Formula & Case & Functional & Remark & Result \\
\hline
non-crystalline In-Zn oxide of metal composition In:Zn = 2:1 & In atom (bonded to 6 O at 2.09 to 2.34 Å), quenched, defect-free, sample ID 6 & r2SCAN & such values missed their lab check, which had only other elements; a learned potential made the glass & quadrupole coupling constant C_Q of ¹¹⁵In -147 MHz; quadrupole asymmetry parameter η 0.53 \\
non-crystalline In-Ga oxide of metal composition In:Ga = 2:1 & In atom (bonded to 6 O; to 7 O without the defect; 2.41 Å from the defect) at an O vacancy (charge +2; the missing O was bonded to 4 In; nearest metals In at 2.1 Å, In at 2.2 Å, In at 2.4 Å, In at 2.7 Å and In at 3.2 Å) & r2SCAN & such values missed their lab check, which had only other elements; a learned potential made the glass & quadrupole coupling constant C_Q of ¹¹⁵In -176 MHz; quadrupole asymmetry parameter η 0.52 \\
amorphous In-Zn oxide (In:Zn = 5:1) & In atom (bonded to 6 O; 3.24 Å from the defect) at interstitial H (charge -1; as H on metal; nearest metals In at 1.9 Å, In at 1.9 Å, In at 3.2 Å, In at 3.2 Å and In at 3.5 Å) & HSE06 on r²SCAN geometries & such values missed their lab check, which had only other elements; a learned potential made the glass; usually not the lowest form at this charge; includes a lasting rearrangement of the glass & quadrupole coupling constant C_Q of ¹¹⁵In 174 MHz \\
amorphous In-Ga oxide (In:Ga = 3:1) & In atom (bonded to 6 O; 2.77 Å from the defect) at interstitial H (charge -1; as a hydroxyl; nearest metals Ga at 2.3 Å, In at 2.6 Å, In at 2.8 Å, Ga at 3.0 Å and In at 3.3 Å) & r2SCAN & such values missed their lab check, which had only other elements; a learned potential made the glass; the structure isn't a minimum in HSE06; it may ionize in a larger cell; metals trap two of the electrons, and in HSE06 such forms are almost never as stable as charge +1; includes a lasting rearrangement of the glass & quadrupole coupling constant C_Q of ¹¹⁵In -186 MHz; quadrupole asymmetry parameter η 0.19 \\